First-principles data

- Hf(NEtMe)4 adsorbed on α-cristobalite SiO2(101) with 4.9 single silanols per nm², coverage 0.61 per nm², reacted: HfC12H34N4 (with H2 from the surface, on O): rev-vdW-DF2//r2SCAN+rVV10 (remark: the same calculation in r2SCAN+rVV10 missed its lab check; other products may be lower) reactive adsorption energy E$_{ads}$ vs. gas-phase adsorbate (more negative = stronger binding) -2.73 eV
- Mo monomer on Ru(0001) with a quarter of the first-layer atoms replaced by Sb: PBEsol (remark: the added element's arrangement is assumed) nearest Ru neighbor distance in the transition-state geometry of the most favorable hop 2.16 angstrom, height h at the TS of the most favorable hop, above the top atom of the clean surface 1.29 angstrom, q$_{Bader}$(TS), lowest-barrier hop 0.42 e, unsigned Hirshfeld spin moment of the adatom in the transition state for the easiest hop 0.00 μB
- reaction C6H6* → cyclo[CCHCHCHCHCH]* + H* on Si-terminated tetragonal MoSi2(112) precovered with 16.9 Si per nm², surface cell area 1.24 nm²: rev-vdW-DF2 (remark: this method missed its lab check on clean surfaces' barriers; the layer has a lower arrangement that the search missed; the surface itself rearranges; counts from the reactant's rearranged layer; the top may be too high, as its layer is in a higher form than the reactant's) transition-state energy referenced to the vapor-phase reactant 0.64 eV, TS energy shift, covered minus clean surface, gas-referenced 0.21 eV
- 2H-MoSe2 (P63/mmc) with V on 3.12% of the Mo sites (5.0×10²⁰ cm⁻³), bulk layered crystal, periodic array of neutral dopants, at the undoped r2SCAN+rVV10 lattice, no spin-orbit coupling: TASK on r2SCAN+rVV10 geometries (remark: not checked against measurements) energy of the conduction valley at 0.25 of the way from K to H relative to the band edge (undoped host) 0.033 eV, change on doping in the energy of the conduction valley at 0.25 of the way from K to H relative to the band edge -0.012 eV, depth of the valence valley at K below the valence band edge (undoped host) 0.330 eV, change on doping in the depth of the valence valley at K below the valence band edge -0.061 eV
- single Al adatom at an Si-substituted B-type step of Al(111), with every second edge atom replaced by Si: transition-state theory on PBEsol with r2SCAN+rVV10's prefactor (remark: the same calculation in r2SCAN+rVV10 missed its lab check on barriers; the added element's arrangement is assumed; only a scale, as the barrier is under 3 kT) k$_{terrace}$ per path for hopping (T = 250 °C) 4.2e+11 s⁻¹, k$_{terrace}$ per path for hopping (T = 400 °C) 6.9e+11 s⁻¹
- bare amorphous Al2O3, reaction Hf(MeCp)2Me(OMe) → Hf(MeCp)2(OMe)* + Me* (Hf(MeCp)2Me(OMe) = methoxo(methyl)bis(methylcyclopentadienyl)hafnium), 1.11 nm² cell, gas at 10 Pa: transition-state theory on r2SCAN+rVV10 (remark: this method missed its lab check on sticking probabilities; no saddle was found; one patch of a glass that a learned potential made; the adsorbed molecule has a nearly broken bond; the product can fall back, so it assumes a further step that takes 1 s) log10 of the site-normalised net rate (s⁻¹) at 150 °C, parallel reactions not considered 4.1, log10 of the site-normalised net rate (s⁻¹) at 250 °C, parallel reactions not considered 4.1, log10 of the site-normalised net rate (s⁻¹) at 350 °C, parallel reactions not considered 4.0, log10 of the site-normalised net rate (s⁻¹) at 450 °C, parallel reactions not considered 2.6
- Zn atom dissolved interstitially in amorphous Al$_2$SiO$_5$, charge state q = +1, lowest-energy site per supercell, averaged over supercells: r2SCAN (remark: this method missed its lab check; a learned potential made the glass) nearest-neighbor distance of Zn 2.01 angstrom
- InGaZnO$_4$ in a low-density amorphous state at 5.53 g/cm³, O atom (bonded to 2 Ga and 1 Zn at 1.82 to 1.94 Å), quenched, defect-free, sample ID 8: LAK on r2SCAN geometries (remark: such values missed their lab check; a learned potential made the glass) ¹⁷O quadrupole coupling constant (C_Q) 4.72 MHz
- clean (110) facet of Mo, HfCl4 adsorbed on a full inhibitor layer of (dimethylamino)trimethylsilane (bound by SiMe3(NMe2) → SiC5H14N* + ½ H2; 2.0 per nm²), 1.54 nm² supercell: rev-vdW-DF2//r2SCAN+rVV10 (remark: not checked against measurements; it binds more strongly between the inhibitors) adsorption energy for molecular (undissociated) adsorption, negative if favorable -0.37 eV
- the aqueous conversion of [La(C2H6O7P2)(H2O)6]⁺ (square antiprismatic, singlet, ligand bound by 2 phosphoryl O, protonated at alcohol O and phosphoryl O ×2) to [La(C2H6O7P2)(H2O)6]⁺ (dodecahedral, singlet, ligand bound by 2 phosphoryl O, protonated at alcohol O and phosphoryl O ×2), ligand, in any protonation state: 1-hydroxyethane-1,1-diphosphonate: r2SCAN-D4/SMD//B3LYP-D4 with no outer waters (remark: not checked against measurements) standard Gibbs free energy change at 25 °C -0.7 kJ/mol
- the aqueous cleavage of the Si-C bond of SiF3-CH3 (a cluster model of a low-k organosilicate) by acid hydrolysis with H3O⁺, 2 further explicit waters, etchant at 1 mol/L, associative path: DLPNO-CCSD(T)/CBS//B3LYP-D4 plus ωB97M-V/SMD solvation (remark: this method missed its lab check; in ωB97M-V/SMD it lies below a neighboring minimum, so is no barrier from that side; probably too high, as the hydronium must stay beside the bond) free energy of the Si–O bond-forming transition state TS1 relative to the isolated reactants at 25 °C 65.3 kJ/mol
- Al(N(CH3)2)3Cl adsorbed on Al-terminated γ-TiAl(110): rev-vdW-DF2 q$_{ads}$ (Bader) -1.15 e, adsorption-induced work function change at a coverage of one adsorbate per 1.83 nm² -0.29 eV, highest harmonic vibrational frequency of the adsorbate 3070 cm-1